DFT results

TlKGeS$_3$ (C2/m, monoclinic)
functional: DFT-HSE06
computed E$_{gap}$: 2.44 eV

Cu$_4$Sr$_2$Ge$_3$Sb (P-4m2, tetragonal)
functional: DFT-r2SCAN
average net Bader charge per Sr atom: 1.38 e
average net Bader charge per Cu atom: -0.22 e
average net Bader charge per Ge atom: -0.51 e
average net Bader charge per Sb atom: -0.35 e

CrCeS$_3$ (Pnma, orthorhombic)
functional: DFT-HSE06
computed E$_{gap}$: 0.97 eV

AsSe (Pmma)
functional: r2SCAN+rVV10
450 nm reflectance: 34 %
550 nm reflectance: 36 %
633 nm reflectance: 40 %
650 nm reflectance: 40 %

InZr$_2$N MAX phase
functional: DFT-r2SCAN
ρλ product along the least favorable axis: 18.9 ×10⁻¹⁶ Ω m²

CrRbSbCl$_6$ (C2, monoclinic)
functional: r2SCAN+U+rVV10
distance between the nearest chromium and chlorine atoms: 2.39 Å
distance between the nearest antimony and chlorine atoms: 2.53 Å
distance between the nearest rubidium and chlorine atoms: 3.21 Å

Ta3Se4 (C2/m)
functional: DFT-r2SCAN
elastic constant C$_{44}$: 71.3 GPa
elastic constant C$_{55}$: 60.7 GPa
elastic constant C$_{66}$: 62.5 GPa
elastic constant C$_{15}$: -6.8 GPa
elastic constant C$_{25}$: 22.4 GPa
elastic constant C$_{35}$: 19.3 GPa

ZnVY$_2$N (P4/mmm, tetragonal)
functional: DFT-r2SCAN
imaginary dielectric function ε$_2$ (interband only) at 0.5 eV: 15
imaginary dielectric function ε$_2$ (interband only) at 0.75 eV: 23
imaginary dielectric function ε$_2$ (interband only) at 1 eV: 21
imaginary dielectric function ε$_2$ (interband only) at 1.25 eV: 21
imaginary dielectric function ε$_2$ (interband only) at 1.5 eV: 23
imaginary dielectric function ε$_2$ (interband only) at 2 eV: 20

ReMg$_2$LiH$_6$ (R-3m, rhombohedral)
functional: DFT-r2SCAN
computed minimum vertical band gap in the presence of SOC: 2.53 eV

AuPdSr (C2/m, monoclinic)
functional: DFT-r2SCAN
450 nm reflectance: 43 %
550 nm reflectance: 46 %
633 nm reflectance: 46 %
650 nm reflectance: 46 %

C$_3$H$_{14}$F$_5$N (P-1, triclinic)
functional: r2SCAN+rVV10
average volume per atom: 8.2 A^3/atom

ZrHfGeC (P-6m2, hexagonal)
functional: DFT-r2SCAN
volume-normalized absorption cross section of a small nanosphere in water (400–700 nm): 14 μm²/μm³
volume-normalized absorption cross section of a small nanosphere in water (700–1350 nm): 6.6 μm²/μm³